Computed values

Task: estimate the a photodiode's simulation (drift-diffusion, with HSE06's gap and AMSET on r2SCAN's bands) result for cesium germanium trichloride in P21/c.
Answer: efficiency-bandwidth product 0.00 GHz and photodiode quantum efficiency (QE) at 430 nm 0.00 %